the reaction Ru(C6H6)(chd)* → Ru(C6H6)* + chd* on Ru(0001), chd: 1,3-cyclohexadiene | rev-vdW-DF2 (remark: this method missed its lab check; the path may rise further; only an estimate, as no saddle converged) | transition-state energy relative to the adsorbed reactant: 1.48 eV | apparent activation energy relative to the gas-phase reactant: -0.28 eV
dissociation of Mo((CH₃)₃CN)2* into Mo((CH₃)₃CN)* and (CH₃)₃CN* on Mo(110) | optB88-vdW//rev-vdW-DF2 (remark: the same calculation in rev-vdW-DF2 missed its lab check; a ligand is bound by another atom than usual; the saddle is mainly another motion than the bond's breaking) | transition-state energy relative to the adsorbed reactant: 0.45 eV